DFT results

* Ba4In2Te2S5 (space group P4/mbm): HSE06, with r2SCAN's spin-orbit correction calculated energy gap of the photodiode's absorbing layer 2.78 eV
* NaBa3O2 (space group P21/m), (100) surface: r2SCAN surface energy σ 0.17 J/m²
* rhombohedral ZnGeBiAs (space group No. 160): r2SCAN+rVV10 average volume per atom 27.0 Å³/atom
* LaRhSe3 (space group Pnma): r2SCAN, harmonic lowest Γ-point optical phonon frequency (r2SCAN, negative if imaginary) 49 cm⁻¹, highest optical phonon frequency at the Gamma point calculated with r2SCAN without LO/TO splitting 242 cm⁻¹, minimum r2SCAN phonon frequency at cell-doubling zone-boundary points (negative if imaginary) 27 cm⁻¹, largest-magnitude imaginary frequency in the r2SCAN phonon spectrum (shown as negative, 0 if none) 0 cm⁻¹, highest phonon frequency calculated with r2SCAN 245 cm⁻¹, average phonon frequency ⟨ω⟩ calculated with r2SCAN 148 cm⁻¹
* orthorhombic Ca2CdP2 (calcium cadmium phosphide) (space group No. 36): HSE06 magnetization M 0.00 Bohr magnetons per atom
* orthorhombic CsNiFeF6 (cesium nickel iron fluoride) (space group No. 74): r2SCAN+U ρ 4.30 g/cm3, energy relative to competing phases -17 meV/atom
* hexagonal CdWN2 (cadmium tungsten nitride) (space group No. 194): r2SCAN G 88 GPa, Young modulus 234 GPa
* hexagonal Mn-Fe-Ga compound MnFeGa (space group No. 194): r2SCAN TDDFT reflectance at 58.4 nm 8.5 %, TDDFT reflectance at 30.4 nm 0.35 %, absorption length at 58.4 nm (TDDFT) 13.7 nm, absorption length at 30.4 nm (TDDFT) 24.9 nm
* rhombohedral SrRu2O8 (strontium ruthenium oxide) (space group No. 148): r2SCAN ΔE_f -1.28 eV/atom
* tetragonal Ti-Cu-Ga compound TiCuGa2 (space group No. 123): r2SCAN ρ 7.31 g/cm3, energy relative to competing phases -29 meV/atom, cohesive energy per atom 3.96 eV/atom, Fermi-level density of states 0.38 per eV per atom
* orthorhombic Ti-Pt compound TiPt2 (space group No. 71): Meep, on r2SCAN polarization extinction ratio (PER) of the wire grid at 193 nm 15.4 dB, pass-axis transmittance of the wire grid at 193 nm 29 %
* monoclinic SnSiSe3 (space group No. 12): HSE06, with r2SCAN's spin-orbit correction calculated energy gap of the photodiode's absorbing layer 1.43 eV
* trigonal HgPd2Te3 (mercury palladium telluride) (space group No. 164): PBEsol ρ 9.24 g/cm3, energy relative to competing phases -5 meV/atom, Fermi-level density of states 0.25 per eV per atom
* (211) cubic Ti-Tc compound TiTc surface (space group No. 221): r2SCAN surface energy σ 2.84 J/m²
* trigonal SrAl2Si2 (strontium aluminum silicide) (space group No. 164): G0W0@r2SCAN G0W0 quasiparticle lifetime of electrons 2 eV above the Fermi level 13.2 fs, electron inelastic mean free path λ at 2 eV in the G0W0 approximation 8.8 nm, electron inelastic mean free path λ at 5 eV in the G0W0 approximation 2.63 nm, inelastic lifetime τ of 2 eV holes in the G0W0 approximation 8.2 fs, hole λ_inel (2 eV, G₀W₀) 4.2 nm
* monoclinic CaNi2(O2)(PO4)2 (space group No. 12): r2SCAN+U ρ 3.76 g/cm3, energy relative to competing phases 71 meV/atom, Fermi-level density of states 0.18 per eV per atom